{"compound": "Fe₂P₂O₇", "space_group": "P1̄", "method": "GW (G0W0@r²SCAN)", "calculated bandgap [eV]": 4.2}
{"compound": "Tl₃YAc₂S₆", "space_group": "C2/m", "method": "r²SCAN with spin–orbit coupling", "r2SCAN gap with SOC [eV]": 2.12}
{"compound": "Rb2PuO4", "space_group": "I4/mmm", "method": "r²SCAN", "magnitude of the Pu spin magnetic moment with spin-orbit coupling [μB]": 1.71}
{"compound": "CaInF₅", "space_group": "C2/c", "method": "r²SCAN shifted to the HSE06 gap", "long-wavelength refractive index": 1.41, "ε_inf": 2.00, "refractive index at a wavelength of 589 nm": 1.42, "birefringence Δn at long wavelengths": 0.014, "birefringence value (Δn) at λ = 589 nm": 0.015, "Abbe's number": 86}
{"compound": "NbFeNiAl", "space_group": "F-43m", "method": "r²SCAN", "Bader partial charge averaged over Nb sites [e]": 0.99, "Bader partial charge averaged over Fe sites [e]": -1.21, "Bader partial charge averaged over Ni sites [e]": -1.23, "Bader partial charge averaged over Al sites [e]": 1.45}
{"compound": "C₅H₆AgN₃O₂", "space_group": "Fdd2", "method": "r²SCAN+rVV10", "N 2p orbital occupancy per atom": 3.1, "occupied N 2p band center relative to the valence band maximum [eV]": -5.57, "H 1s orbital occupancy per atom": 0.6, "occupied H 1s band center relative to the valence band maximum [eV]": -5.67}
{"compound": "C32H26N2", "space_group": "P-1", "method": "r²SCAN+rVV10", "hull distance [meV per atom]": 190, "E_coh [eV per atom]": 5.25, "theoretical density [g/cc]": 1.30}
{"compound": "La2ZrS5", "space_group": "Pnma", "method": "r²SCAN", "magnitude of the Zr quadrupole coupling constant [MHz]": 24.1, "frequency of the uppermost Zr NQR line [MHz]": 6.65}
{"compound": "CeGdAs", "space_group": "I4/mmm", "method": "r²SCAN", "interband contribution to ε2 at 0.5 eV": 46, "interband contribution to ε2 at 0.75 eV": 33, "interband contribution to ε2 at 1 eV": 32, "interband contribution to ε2 at 1.25 eV": 24, "interband contribution to ε2 at 1.5 eV": 17, "interband contribution to ε2 at 2 eV": 14}
{"compound": "Sr₂AgAu₄Zn₃", "space_group": "P4̄m2", "method": "r²SCAN", "reflectance dip wavelength [nm]": 630, "dip reflectance [%]": 70}
{"compound": "TaAu₅", "space_group": "P6̄2m", "method": "r²SCAN", "shortest Au–Au distance [Å]": 2.75, "dNN(Ta–Au) [Å]": 2.86}
{"compound": "TlPu₂O₆", "space_group": "P3̄1m", "method": "r²SCAN shifted to the HSE06 gap", "ordinary refractive index at 589 nm": 4.06, "RI at 589 nm (along c)": 2.59}
{"compound": "C₁₂H₁₁N₅O₂S", "space_group": "P1̄", "method": "r²SCAN+rVV10", "N 2p orbital occupancy per atom": 3.1, "occupied N 2p band center relative to the valence band maximum [eV]": -5.64, "S 3p orbital occupancy per atom": 4.3, "occupied S 3p band center relative to the valence band maximum [eV]": -1.87}
{"compound": "C5H6LiN3O3", "space_group": "P21/c", "method": "r²SCAN+rVV10", "electron m* (∥ b) [m₀]": 4.1, "electron effective mass along [100] [m₀]": 27}
{"compound": "Sr₂Mg₃ZnGe₄", "space_group": "P4̄m2", "method": "r²SCAN", "R(450 nm) [%]": 51, "R(550 nm) [%]": 40, "R(633 nm) [%]": 38, "R(650 nm) [%]": 37}
{"compound": "Ga₂AmCl₈", "space_group": "P2/c", "method": "r²SCAN+rVV10", "magnitude of the Am spin magnetic moment with spin-orbit coupling [μB]": 6.43, "net spin moment μS from a spin-orbit calculation [μB per formula unit]": 6.87}